Computed values

Crystal, Space group, Case, Method, Remark, Result
"ZnO:Ga (P63mc, [Ga] = 2.6×10²¹ cm⁻³, 6.25% of Zn sites)", -, "periodically repeated neutral dopants, lattice constants fixed at the undoped r2SCAN values, no SOC", TASK on r²SCAN geometries, the same calculation in HSE06 missed its lab check, calculated doped-minus-undoped band gap difference using the host-like band edges -0.273 eV
an O vacancy in amorphous InGaZnO4 (cooled at 270 K/ps), -, mean over O sites bonded to 1 In + 2 Ga + 1 Zn, r²SCAN, a learned potential made the glass; not checked against measurements, "ΔE relative to the O-site average, q = +2 0.00 eV"
a-SiO2 with a surface OH coverage of 4.1 per nm², -, "reaction O-H* + SiH(NMe2)3 → O-SiH(NMe2)2* + HNMe2 (SiH(NMe2)3 = tris(dimethylamino)silane) at a full inhibitor layer of (dimethylamino)trimethylsilane (bound by SiMe3(NMe2) + H* → SiC3H9* + C2H7N; 2.8 per nm²), less one molecule per cell,, 1.45 nm² supercell, gas pressure 10 Pa", transition-state theory on ωB97M-V//r²SCAN+rVV10, not checked against measurements; a higher saddle may lie on the way; an unconfirmed saddle; one patch of a glass that a learned potential made; the slab has a lower form; with estimated vibrations, "Arrhenius Ea of the reaction from the adsorbed state at 250 °C 0.93 eV; log10 k_fwd (k_fwd in s⁻¹, adsorbed reactant) at 250 °C 2.3; log10 of the reaction probability at 250 °C -9.4"
H-passivated Si(100)-2×1 with each dimer atom bonded to one H, -, "reaction Si-H* + HfCp(OMe)3 → Si-OMe* + HfH(C5H5)(OMe)2 (HfCp(OMe)3 = (cyclopentadienyl)trimethoxohafnium), lateral cell area: 1.18 nm²", r²SCAN+rVV10, -, newly formed Si-O bond length in the product 1.65 Å
the reaction CCHCH(O)CHCCC* → CCHCH(O)CHCC* + C* on Ru(10-11), -, -, optB88-vdW//rev-vdW-DF2, the same calculation in rev-vdW-DF2 missed its lab check, "intrinsic activation energy of the surface step, from the adsorbed reactant 1.43 eV"
wurtzite-type AlN, -, "(0001)-oriented film, ε = +2% (biaxial), monodomain", LDA, not checked against measurements, stiffness coefficient C11 361 GPa; stiffness coefficient C12 116 GPa; stiffness coefficient C13 111 GPa; stiffness coefficient C33 308 GPa; stiffness coefficient C44 123 GPa
bare monoclinic HfO2(001), -, "ordered monolayer of the thiol C12H10S (R-SH → RS* + H*, R = biphenyl-4-yl, H* on a surface anion), 3.79 molecules per nm², 2 per cell", r²SCAN+rVV10 on rev-vdW-DF2 geometries, not checked against measurements, "average reaction energy per adsorbate (uncoated surface and gas as reference, negative = favourable) -2.35 eV"
[Fe(H2O)6]²⁺ + C2H3N3 ⇌ [Fe(C2H3N3)(H2O)5]²⁺ + H2O in water, -, "ligand, in any protonation state: 1,2,4-triazole", ωB97M-V/C-PCM//B3LYP-D4 with no outer waters, the same calculation in ωB97M-V/SMD missed its lab check, lg K for complex formation at 25 °C 2.7
the gas-phase dissociative ionization e⁻ + SH(NEtMe) → SH⁺ + NEtMe + 2 e⁻, -, -, PBE0-D3(BJ)//ωB97X-D3(BJ), not checked against measurements, thermochemical threshold at 0 K 12.77 eV
F-terminated amorphous Al2O3 (7.2 F nm⁻²), -, "Si atom (bonded to 3 H and N) of intact adsorbed SiH3(NiPr2), adsorbed at a surface density of 0.90 × 10¹⁴ per cm²", r²SCAN on r²SCAN+rVV10 geometries, "one small patch, and a learned potential made the glass; the surface is metastable, as it has a lower form; a bond of the surface opens", "initial-state Bader charge of Si (no core hole) 2.71 e; Si Bader charge (core-hole state, incl. hole charge) 1.95 e; increase in the adsorbate's Bader electron population with the core hole (an overestimate of the charge transfer) 0.10"
*SiFCH3 → *SiCH3 + *F over Ir(111), -, -, r²SCAN+rVV10//rev-vdW-DF2, the same calculation in rev-vdW-DF2 missed its lab check, "intrinsic activation energy of the surface step, from the adsorbed reactant 1.08 eV"
gaseous TiClBr3, -, name: tribromochlorotitanium, ωB97M-V without VV10//ωB97X-D3(BJ), -, magnitude of the dipole moment 0.14 D
Nb2GaC MAX phase, P63/mmc, r2SCAN structure, r²SCAN, -, average carrier speed at the Fermi level 5.68 ×10⁵ m/s
N on O's site in a stack of amorphous HfO2 between TaN(001) electrodes, -, "N = 8.0×10¹³ cm⁻², 2.1 Å from the electrode's outermost plane at interface 1, site with 3 Hf and 1 Ta bonds", LAK, one site in one model; only its sign was checked against measurements, "ΔΦe, positive for increasing effective work function 0.13 eV"
a-InGaO (In:Ga = 2:1), -, "In atom (bonded to 6 O; 3.02 Å from the defect) at interstitial H (charge -1; as H on metal; nearest metals In at 1.8 Å, In at 2.2 Å, In at 2.5 Å, In at 3.0 Å and In at 3.2 Å)", r²SCAN, "such values missed their lab check, which had only other elements; a learned potential made the glass; usually not the lowest form at this charge; includes a lasting rearrangement of the glass", indium-115 quadrupolar coupling C_Q 136 MHz; electric field gradient asymmetry parameter 0.34
a free-standing (100) film of 6 cation layers cut from polar orthorhombic (Pca21) HfO2, -, "polar axis c, 1×2 cell, bare, doped with 2 Gd for Hf and 1 O vacancy per 51 Å² cell, dopants in the second cation layer", r²SCAN+rVV10, not checked against measurements; the k-mesh can miss a band edge; 4f levels left out, dopant-side surface ionization potential 7.12 eV; IE (face away from the dopants) 7.67 eV; electron affinity of the surface near the dopants 3.20 eV; electron affinity of the far surface 3.75 eV; calculated E_gap (counting any surface states) 3.92 eV
a-InGaO (In:Ga = 1:5), -, "O atom (neighbours Ga at 1.87 Å (which has 5 O), Ga at 1.88 Å (4 O), Ga at 1.96 Å (4 O); 2.87 Å from the defect) at an O vacancy (charge +2; the missing O was bonded to 2 In and 2 Ga; nearest metals Ga at 2.0 Å, In at 2.4 Å, In at 3.0 Å, Ga at 3.1 Å and In at 3.3 Å)", r²SCAN, such values missed their lab check; a learned potential made the glass; includes a lasting rearrangement of the glass, NQCC C_Q for ¹⁷O 5.79 MHz; electric field gradient asymmetry parameter 0.64
amorphous Ru80P20 with one Ru atom replaced by W, -, unweighted average over sites, r²SCAN, a learned potential made the glass, QTAIM charge of W 0.95 e; V_Bader(W) 13.5 Å^3; local magnetic moment of W 0.0 Bohr magnetons; first-neighbour distance of the W atom 2.50 Å
decomposition of CH2NH2* into CH2NH* and H* over the Mo/Si-terminated (110) facet of MoSi2 in its tetragonal phase, -, -, RPBE//rev-vdW-DF2, -, "intrinsic activation energy of the surface step, from the adsorbed reactant 1.35 eV"
TiC, Fm-3m, "(100) surface, 17.3 Å slab, relaxed in the 1×1 cell, cut between atomic planes 2.16 Å apart, with Ti and C outermost on both sides, for the Ti atom 0.10 Å below the outermost atom", r²SCAN, -, outward relaxation relative to the bulk-terminated position -0.08 Å; lateral atomic relaxation from the bulk-truncated position 0.00 Å; QTAIM atomic charge 1.76 e; minimum Ti-C distance 2.075 Å
gas-phase reaction Mg(SiH3)2 → Mg(SiH3) + SiH3, -, -, PBE0-D3(BJ), not checked against measurements, bond strength as the dissociation enthalpy at T = 298 K 234.3 kJ mol⁻¹; ΔS_rxn at 298 K and 1 bar 136 J/(mol K)
gas-phase reaction [Al(OMe)3]2 → 2 Al(OMe)3, -, -, r²SCAN-D4//PBE0-D3(BJ), not checked against measurements, ΔH_298K of dissociation 267.9 kJ mol⁻¹
gas-phase dipolar dissociation e⁻ + MoS → Mo⁺ + S⁻ + e⁻, -, -, ωB97M-V//ωB97X-D3(BJ), "not checked against measurements; unsure, as CCSD(T) disagrees", thermochemical threshold at 0 K 8.43 eV
gas-phase reaction AlF3(OH2) → AlF3 + H2O, -, -, a collision-limit estimate on CCSD(T)//PBE0-D3(BJ), not checked against measurements, log10 of an upper bound on the high-pressure rate constant in s⁻¹ at 200 °C 3.1; log10 of an upper bound on the high-pressure rate constant in s⁻¹ at 300 °C 5.4; log10 of an upper bound on the high-pressure rate constant in s⁻¹ at 400 °C 7.0
"hydroxylated monoclinic ZrO2(-111), with 4.5 bridging OH per nm²", -, "reaction O-[C3H9Si]* + HfCl4 → O-HfCl3* + [C3H9Si]Cl at a full inhibitor layer of (dimethylamino)trimethylsilane (bound by SiMe3(NMe2) + H* → SiC3H9* + C2H7N; 3.0 per nm²), 1.33 nm² cell", ωB97M-V//r²SCAN+rVV10, not checked against measurements; the top may be a constrained point on the way into the layer, ETS − E(separated reactants) 0.35 eV
reaction NbOBr(g) → NbBr(g) + O(g), -, -, r²SCAN-D4//ωB97X-D3(BJ), not checked against measurements, D_0 7.53 eV
gas-phase ion-pair formation e⁻ + SiH2(OMe) → SiH(OMe)⁺ + H⁻ + e⁻, -, -, ωB97M-V//ωB97X-D3(BJ), not checked against measurements, thermochemical threshold at 0 K 9.84 eV
one Xe atom on free-standing graphene with a six-atom hole (one ring) whose 6 rim atoms each carry one H, -, -, r²SCAN+rVV10, r2SCAN+rVV10 missed its lab check on the few such cases measured, ΔE (free gas → permeation TS) 4.20 eV; energy of the physisorbed state relative to the separated adsorbate and surface -0.208 eV; permeation barrier height E(TS) − E(physisorbed) 4.40 eV
a single Al adatom on monolayer WS2, -, unreacted with the surface, HSE06+D3(BJ)//r²SCAN+rVV10, the same calculation in r2SCAN+rVV10 missed its lab check; the program warned about an electronic state, energy required to remove the adatom from the surface to vacuum as a free atom 1.19 eV
monoclinic (P21/c) Hf0.5Zr0.5O2 with Ga on 6.25% of the cation sites and compensating vacancies on 1.56% of the O sites, -, "clamped to the polar phase's (001) plane at -3% biaxial strain, in its own lowest orientation, one quasi-random Hf15Zr15Ga2O63 cell", r²SCAN+rVV10, -, mean Born charge of gallium 3.49 e; mean Born charge of hafnium 5.15 e; mean Born charge of zirconium 5.25 e; mean Born charge of oxygen -2.59 e
"In(OH)2(H2O)–PH2 + H2O (aqueous In–P cleavage assisted by NH3, InP cluster model)", -, "3 additional explicit water molecules, 1 M etchant, hydrolysis", ωB97M-V/C-PCM//B3LYP-D4, "this method missed its lab check; in ωB97M-V/SMD it lies below a neighboring minimum, so is no barrier from that side; includes the metal's uptake of water; the metal may hold too few waters", "ΔG_TS2 relative to the free reactants (In-P breaking, T = 25 °C) 12.5 kJ mol⁻¹"
amorphous indium gallium zinc oxide with an atomic ratio of In:Ga:Zn = 5:1:3, -, "Zn atom (neighbours O at 1.86, 1.88 and 2.05 Å; nearest metal Zn at 2.95 Å; 2.16 Å from the defect) at an O vacancy (charge +1; the missing O was bonded to 1 Ga and 2 Zn; nearest metals Ga at 1.8 Å, Zn at 2.0 Å, Zn at 2.2 Å, In at 2.9 Å and Ga at 3.4 Å)", r²SCAN, not checked against measurements; a learned potential made the glass; the isotropic part lacks core polarization; this form is never the stable one in HSE06, zinc-67 isotropic hyperfine constant 16.8 MHz; smallest-magnitude principal value of the ⁶⁷Zn hyperfine tensor 12.4 MHz; ⁶⁷Zn hyperfine coupling Ayy (intermediate-magnitude principal value) 15.9 MHz; ⁶⁷Zn hyperfine tensor eigenvalue of greatest magnitude 21.9 MHz